Simulation summary

According to r2SCAN-D4/SMD//B3LYP-D4, water-induced Al–As bond scission in aqueous Al(OH)2(H2O)-AsH2 (a molecular model of AlAs) (model with 3 extra explicit waters, bond hydrolysis in pure water) (remark: this method missed its lab check; the change with temperature is unreliable; the metal has fewer neighbors than in many solids, so may react far more easily than its film; the metal may hold too few waters; ωB97M-V's barriers on metals are below measured ones) has a lg(k/s⁻¹) per bond from Eyring theory in pure H2O at 80 °C of 7.5 and a lg(k/s⁻¹) per bond from Eyring theory in pure H2O at 160 °C of 8.5.
At the PBE0-D3(BJ)/SMD//B3LYP-D4 level, Ge–Si bond cleavage in GeH2F-SiH3 (a cluster model of SiGe) by HF in aqueous solution (adduct-free direct pathway, 1 M etchant, 3 added explicit waters) (remark: this method missed its lab check; the change with temperature is unreliable; ωB97M-V's barriers for Ge and SiGe are far above those from measured etch rates) shows a log10 of the pseudo-first-order Eyring rate constant per bond in s⁻¹ at 80 °C and 1 mol/L etchant of -11.6.
At the ωB97M-V/C-PCM//B3LYP-D4 level, the aqueous cleavage of the Si-O bond of Si(OSi(OH)3)F2-OSi(OH)3 (a cluster model of SiO2) by acid hydrolysis with H3O⁺ (plus 3 explicit H2O, etchant conc. 1 M, proceeding associatively) (remark: this method missed its lab check; the change with temperature is unreliable; probably too high, as the hydronium must stay beside the bond) shows a log10 of the pseudo-first-order Eyring rate constant per bond in s⁻¹ at 80 °C and 1 mol/L etchant of -1.3 and a log10 of the pseudo-first-order Eyring rate constant per bond in s⁻¹ at 160 °C and 1 mol/L etchant of -0.6.
At the r2SCAN-D4/SMD//B3LYP-D4 level, the aqueous cleavage of the In-O bond of In(OH)2(H2O)-OZn(OH)(H2O)2 (a cluster model of an oxide of In, Ga, Zn or Sn, such as IGZO or ITO) by F⁻ (3 further explicit waters, etchant at 1 mol/L, a path on which the metal first binds the new group) (remark: this method missed its lab check; the change with temperature is unreliable; the metal has fewer neighbors than in many solids, so may react far more easily than its film; the metal may hold too few waters; ωB97M-V's barriers on metals are below measured ones; forms with a further bridge, which can be much lower, were left out) shows a log10 of the pseudo-first-order Eyring rate constant per bond in s⁻¹ at 80 °C and 1 mol/L etchant of 7.9.
According to r2SCAN-D4/SMD//B3LYP-D4, the oxidation of the Ge–H bond in the SiGe cluster model GeH(SiH3)2–H by H2SO5 in aqueous solution (extra explicit H2O: 3, etchant: 1 M and preassociated, oxidation: single-step) (remark: this method missed its lab check; the change with temperature is unreliable; B3LYP-D4 and ωB97M-V disagree, so the saddle may be misplaced; ωB97M-V's barriers for Ge and SiGe are far above those from measured etch rates) has a log10 of the per-bond transition state theory rate in s⁻¹ at 80 °C with 1 M preformed etchant complex of 1.0 and a log10 of the per-bond transition state theory rate in s⁻¹ at 130 °C with 1 M preformed etchant complex of 1.4.
At the PBE0-D3(BJ)/SMD//B3LYP-D4 level, Si–O bond cleavage in Si(OH)2F-OSi(OH)3 (a cluster model of SiO2) by HF in aqueous solution (plus 6 explicit H2O, etchant conc. 1 M, proceeding associatively) (remark: this method missed its lab check; the change with temperature is unreliable) shows a log10 of the pseudo-first-order Eyring rate constant per bond in s⁻¹ at 80 °C and 1 mol/L etchant of 5.9.
According to PBE0-D3(BJ)/SMD//B3LYP-D4, cleavage of the SiH(OH)-Si back bond (the Si-Si bond) by aqueous HF2⁻ and NH4⁺ on an edge of a ten-atom Si cluster capped with H, representing a Si(100) face (3 additional explicit water molecules, 1 M preassociated etchant, associative pathway) (remark: this method missed its lab check; the change with temperature is unreliable) has a log10 of the per-bond transition state theory rate in s⁻¹ at 80 °C with 1 M preformed etchant complex of 1.4.
According to PBE0-D3(BJ)/SMD//B3LYP-D4, the aqueous cleavage of the B-O bond of BF2-OSi(OH)3 (a cluster model of borosilicate glass) by HF with H3O⁺ (3 further explicit waters, etchant at 1 mol/L, its parts already together, associative path) (remark: this method missed its lab check; rough, as its top isn't a saddle) has a log10 of the per-bond transition state theory rate in s⁻¹ at 25 °C with 1 M preformed etchant complex of 1.2.
At the r2SCAN-D4/SMD//B3LYP-D4 level, H3PO4-assisted hydrolysis of the Si–Ge bond in the SiGe cluster model SiH(GeH3)2-GeH3 in aqueous solution (adduct-free direct pathway, 1 M etchant, 3 added explicit waters) (remark: this method missed its lab check; the change with temperature is unreliable; ωB97M-V's barriers for Ge and SiGe are far above those from measured etch rates) shows a log10 of the pseudo-first-order Eyring rate constant per bond in s⁻¹ at 80 °C and 1 mol/L etchant of -8.1 and a log10 of the pseudo-first-order Eyring rate constant per bond in s⁻¹ at 160 °C and 1 mol/L etchant of -6.0.
At the ωB97M-V/C-PCM//B3LYP-D4 level, the Al–O cleavage reaction Al(OH)2(H2O)–OSi(OH)3 + H2O2 in water (aluminum silicate cluster model, O–O bond unbroken) (microsolvated by 3 extra waters, 1 mol/L etchant, metal binds the entering ligand first) (remark: this method missed its lab check; the change with temperature is unreliable; the metal has fewer neighbors than in many solids, so may react far more easily than its film; the metal may hold too few waters; ωB97M-V's barriers on metals are below measured ones; forms with a further bridge, which can be much lower, were left out) shows a log10 of the pseudo-first-order Eyring rate constant per bond in s⁻¹ at 80 °C and 1 mol/L etchant of 5.4.
According to r2SCAN-D4/SMD//B3LYP-D4, aqueous-phase Ge–O hydrolysis of Ge(OH)3-OSiH3, a cluster mimicking the oxide on SiGe, with H3O⁺ as the acid (plus 4 explicit H2O, etchant conc. 1 M, proceeding associatively) (remark: this method missed its lab check; the change with temperature is unreliable; probably too high, as the hydronium must stay beside the bond) has a log10 of the pseudo-first-order Eyring rate constant per bond in s⁻¹ at 80 °C and 1 mol/L etchant of 4.3 and a log10 of the pseudo-first-order Eyring rate constant per bond in s⁻¹ at 160 °C and 1 mol/L etchant of 3.8.
At the LC-ωPBE-D3(BJ)/SMD//B3LYP-D4 level, the Ga(OH)2(H2O)-OGa(OH)2(H2O) + 2 HF reaction (aqueous, Ga-O cleavage, Ga2O3 cluster model) (with 3 extra waters treated explicitly, 1 mol L⁻¹ preassembled etchant, metal first coordinates the incoming group) (remark: this method missed its lab check; the change with temperature is unreliable; the metal has fewer neighbors than in many solids, so may react far more easily than its film; the metal may hold too few waters; ωB97M-V's barriers on metals are below measured ones; forms with a further bridge, which can be much lower, were left out) shows a log10 of the per-bond transition state theory rate in s⁻¹ at 80 °C with 1 M preformed etchant complex of 6.6.
According to r2SCAN-D4/SMD//B3LYP-D4, the aqueous cleavage of the Ge-O bond of Ge(OH)3-OSiH3 (a cluster model of SiGe's oxide) by water (2 further explicit waters, in pure water, associative path) (remark: this method missed its lab check; the change with temperature is unreliable) has a lg(k/s⁻¹) per bond from Eyring theory in pure H2O at 80 °C of 5.0 and a lg(k/s⁻¹) per bond from Eyring theory in pure H2O at 160 °C of 4.4.
At the PBE0-D3(BJ)/SMD//B3LYP-D4 level, In–As bond cleavage in In(OH)2(H2O)-AsH2 (a cluster model of InAs) by H2SO4 in aqueous solution (with 3 extra waters treated explicitly, 1 mol L⁻¹ preassembled etchant, metal first coordinates the incoming group) (remark: this method missed its lab check; the metal has fewer neighbors than in many solids, so may react far more easily than its film; the metal may hold too few waters; ωB97M-V's barriers on metals are below measured ones) shows a log10 of the per-bond transition state theory rate in s⁻¹ at 25 °C with 1 M preformed etchant complex of -2.7.
According to ωB97M-V/C-PCM//B3LYP-D4, In–As bond oxidation in In(OH)2(H2O)-AsH2 (InAs cluster model) by aqueous H2O2 (1 further explicit water, etchant at 1 mol/L, multistep oxidation) (remark: this method missed its lab check; the change with temperature is unreliable; probably too high, as this functional overestimates saddles with a long O-O bond; the metal has fewer neighbors than in many solids, so may react far more easily than its film; the metal may hold too few waters; ωB97M-V's barriers on metals are below measured ones) has a log10 of the pseudo-first-order Eyring rate constant per bond in s⁻¹ at 80 °C and 1 mol/L etchant of -5.7.
At the ωB97M-V/C-PCM//B3LYP-D4 level, the aqueous cleavage of the Ti-O bond of Ti(OSiH3)2(OH)-OSiH3 (a cluster model of a silicate of Ti) by HF with H3O⁺ (3 further explicit waters, etchant at 1 mol/L, its parts already together, a path on which the metal first binds the new group) (remark: this method missed its lab check; the change with temperature is unreliable; the metal has fewer neighbors than in many solids, so may react far more easily than its film; the metal may hold too few waters; ωB97M-V's barriers on metals are below measured ones; forms with a further bridge, which can be much lower, were left out) shows a log10 of the per-bond transition state theory rate in s⁻¹ at 80 °C with 1 M preformed etchant complex of 7.3.
According to ωB97M-V/C-PCM//B3LYP-D4, the aqueous cleavage of the Al-N bond of Al(OH)2(H2O)-NHAl(OH)2(H2O) (a cluster model of AlN) by acetic acid (3 further explicit waters, etchant at 1 mol/L, a path on which the metal first binds the new group) (remark: this method missed its lab check; rough, as its top isn't a saddle; the metal has fewer neighbors than in many solids, so may react far more easily than its film; the metal may hold too few waters; ωB97M-V's barriers on metals are below measured ones; forms with a further bridge, which can be much lower, were left out) has a log10 of the pseudo-first-order Eyring rate constant per bond in s⁻¹ at 25 °C and 1 mol/L etchant of 3.7.
At the PBE0-D3(BJ)/SMD//B3LYP-D4 level, Mo–O bond cleavage in MoO2(OH)-OMoO2OH (a cluster model of MoO3) by HF in aqueous solution (microsolvated by 4 extra waters, 1 mol/L etchant, metal binds the entering ligand first) (remark: this method missed its lab check; the change with temperature is unreliable; the metal has fewer neighbors than in many solids, so may react far more easily than its film; the metal may hold too few waters; ωB97M-V's barriers on metals are below measured ones; forms with a further bridge, which can be much lower, were left out) shows a log10 of the pseudo-first-order Eyring rate constant per bond in s⁻¹ at 80 °C and 1 mol/L etchant of 5.3.
According to PBE0-D3(BJ)/SMD//B3LYP-D4, Si–Si bond scission by NH2O⁻ in water for the silicon model cluster SiHF2–SiH3 (plus 3 explicit H2O, etchant conc. 1 M, proceeding associatively) (remark: this method missed its lab check; the change with temperature is unreliable) has a log10 of the pseudo-first-order Eyring rate constant per bond in s⁻¹ at 80 °C and 1 mol/L etchant of 5.2.
At the LC-ωPBE-D3(BJ)/SMD//B3LYP-D4 level, the reaction of aqueous OH⁻ with Si(SiH3)3-Cl (a cluster model of Si after halogen etching) that breaks the Si-Cl bond (adduct-free direct pathway, 1 M etchant, 2 added explicit waters) (remark: this method missed its lab check; the change with temperature is unreliable; rough, as its top isn't a saddle) shows a log10 of the pseudo-first-order Eyring rate constant per bond in s⁻¹ at 80 °C and 1 mol/L etchant of 6.1.
At the r2SCAN-D4/SMD//B3LYP-D4 level, the aqueous oxidation of the Si-Si bond of SiH(OH)-SiH2 in the ring SiH(OH)(SiH2)5 (a cluster model of amorphous silicon) by peracetic acid (with 3 extra water molecules treated explicitly, 1 mol L⁻¹ etchant, oxidation via a multistep mechanism) (remark: this method missed its lab check; the change with temperature is unreliable) shows a log10 of the pseudo-first-order Eyring rate constant per bond in s⁻¹ at 80 °C and 1 mol/L etchant of 3.0.
At the r2SCAN-D4/SMD//B3LYP-D4 level, the aqueous oxidation of the Si-H bond of Si-H at a corner of a ten-atom cage cut from silicon and capped with H, as on a (111) face (a cluster model of silicon) by H2SO5 (extra explicit H2O: 3, etchant: 1 M and preassociated, oxidation: single-step) (remark: this method missed its lab check; the change with temperature is unreliable; B3LYP-D4 and ωB97M-V disagree, so the saddle may be misplaced) shows a log10 of the per-bond transition state theory rate in s⁻¹ at 80 °C with 1 M preformed etchant complex of 1.4 and a log10 of the per-bond transition state theory rate in s⁻¹ at 130 °C with 1 M preformed etchant complex of 1.8.
At the ωB97M-V/C-PCM//B3LYP-D4 level, the aqueous cleavage of the Si-C bond of SiF3-CH2SiH3 (a cluster model of SiC or SiCO) by water (helped by NH3) (3 further explicit waters, etchant at 1 mol/L, associative path) (remark: this method missed its lab check; the change with temperature is unreliable) shows a log10 of the pseudo-first-order Eyring rate constant per bond in s⁻¹ at 80 °C and 1 mol/L etchant of -6.8.
At the r2SCAN-D4/SMD//B3LYP-D4 level, Ge–Se bond cleavage in GeH2(OH)-SeGeH3 (a cluster model of GeSe) by H3PO4 in aqueous solution (adduct-free direct pathway, 1 M etchant, 3 added explicit waters) (remark: this method missed its lab check; the change with temperature is unreliable; rough, as its top isn't a saddle) shows a log10 of the pseudo-first-order Eyring rate constant per bond in s⁻¹ at 80 °C and 1 mol/L etchant of 0.3 and a log10 of the pseudo-first-order Eyring rate constant per bond in s⁻¹ at 160 °C and 1 mol/L etchant of 0.7.